First-principles data

When the Nb2GaC (0001)/hexagonal GaN (10-10) interface is calculated with r2SCAN+rVV10, the shortest distance across is 2.09 Å and the interface dipole is 0.389 eV. We ran r2SCAN+rVV10 on I4/mcm V5Si3(100) on F-43m GaN(110) and found that its shortest distance across is 1.91 Å and its interface dipole is -0.855 eV. When the CaCO3 (10-11)/trigonal GeO2 (10-10) interface is calculated with r2SCAN+rVV10, the shortest distance across is 1.81 Å. We ran r2SCAN+rVV10 on the Bi (01-12)/SrO2 (001) interface and found that its shortest distance across is 2.97 Å and its interface dipole is 0.350 eV. We ran r2SCAN+rVV10 on the V3B2 (110)/In2O3 (110) interface and found that its shortest distance across is 1.86 Å and its interface dipole is 0.966 eV. We ran r2SCAN+rVV10 on the HfC (100)/MgO (100) interface and found that its shortest distance across is 2.39 Å and its interface dipole is 1.00 eV. We ran r2SCAN+rVV10 on the Cr (100)/rhombohedral GeTe (11-20) interface and found that its shortest distance across is 2.47 Å and its interface dipole is -0.984 eV. When the PtCoO2 (01-12)/rhombohedral CuAlO2 (01-12) interface is calculated with r2SCAN+rVV10, the shortest distance across is 1.88 Å and the interface dipole is 0.705 eV. We ran r2SCAN+rVV10 on the TiN (100)/BaZrO3 (100) interface, fit 2 and found that its shortest distance across is 2.19 Å and its interface dipole is 0.679 eV. We ran r2SCAN+rVV10 on Fm-3m TiC(100) on P63mc BeO(10-10) and found that its shortest distance across is 2.05 Å and its interface dipole is 0.189 eV. When the VTc (100)/RbHgF3 (100) interface is calculated with r2SCAN+rVV10, the shortest distance across is 1.81 Å and the interface dipole is -0.351 eV. We ran r2SCAN+rVV10 on P63/mmc Ti2GaN(0001) on Fddd Ag2SO4(001) and found that its shortest distance across is 2.21 Å and its interface dipole is 0.841 eV. When the IrGe (001)/MgTe (11-20) interface is calculated with r2SCAN+rVV10, the shortest distance across is 2.61 Å and the interface dipole is -0.237 eV. When the Ta2B (001)/BeTe (110) interface, fit 2 is calculated with r2SCAN+rVV10, the shortest distance across is 2.49 Å and the interface dipole is 0.698 eV. We ran r2SCAN+rVV10 on the Ga2AsP (100) [zincblende (110)]/Si (100) interface, fit 3 and found that its shortest distance across is 2.34 Å. When the Ti2GaN (0001)/CaS (100) interface is calculated with r2SCAN+rVV10, the shortest distance across is 2.50 Å and the interface dipole is 2.79 eV. When the Ni3P (110)/SrS (100) interface is calculated with r2SCAN+rVV10, the shortest distance across is 2.34 Å and the interface dipole is 1.80 eV. We ran r2SCAN+rVV10 on P21/m Ta2Se3(10-1) on Fm-3m NaH(100) and found that its shortest distance across is 1.91 Å and its interface dipole is 1.93 eV. We ran r2SCAN+rVV10 on the Hf3AlN (001)/hexagonal GaN (0001)A interface, fit 3 and found that its shortest distance across is 1.99 Å and its interface dipole is -1.19 eV. When the TiIr3 (110)/CdF2 (110) interface, fit 2 is calculated with r2SCAN+rVV10, the shortest distance across is 1.87 Å and the interface dipole is 0.268 eV. When P4/mmm CoPt(001) on P-3m1 ZrS2(0001) is calculated with r2SCAN+rVV10, the shortest distance across is 2.21 Å and the interface dipole is -0.838 eV. When the ZrC (100)/BaSe (100) interface is calculated with r2SCAN+rVV10, the shortest distance across is 3.04 Å and the interface dipole is 0.905 eV. When the Co2FeAl (100)/ZnGa2O4 (100) interface is calculated with r2SCAN+rVV10, the shortest distance across is 1.75 Å and the interface dipole is -1.93 eV. When the hexagonal NbN (10-11)/cubic ZnS (110) interface is calculated with r2SCAN+rVV10, the shortest distance across is 2.38 Å and the interface dipole is -0.893 eV. When I4/mmm Pt2Si(112) on Pnma CaZrO3(100) is calculated with r2SCAN+rVV10, the shortest distance across is 1.71 Å and the interface dipole is 1.75 eV. When the Sb (0001)/MgI2 (0001) interface, fit 2 is calculated with r2SCAN+rVV10, the shortest distance across is 3.89 Å and the interface dipole is 0.209 eV. When the TiN (100)/BaZnF4 (010) interface is calculated with r2SCAN+rVV10, the shortest distance across is 2.22 Å and the interface dipole is 0.529 eV. When P63/mmc Co(0001) on F-43m BAs(111)B is calculated with r2SCAN+rVV10, the shortest distance across is 1.96 Å and the interface dipole is 0.206 eV. We ran r2SCAN+rVV10 on the Mg (0001)/Sc2C (0001) interface and found that its shortest distance across is 3.05 Å and its contact potential is -0.335 eV. When the LuPd (110)/NaCl (110) interface is calculated with r2SCAN+rVV10, the shortest distance across is 2.87 Å and the interface dipole is 1.38 eV. We ran r2SCAN+rVV10 on the TiN (100)/cubic BN (100) interface, fit 2 and found that its shortest distance across is 1.92 Å and its interface dipole is -4.24 eV. When the In (101)/Be2C (111) interface is calculated with r2SCAN+rVV10, the shortest distance across is 2.73 Å and the interface dipole is 0.808 eV.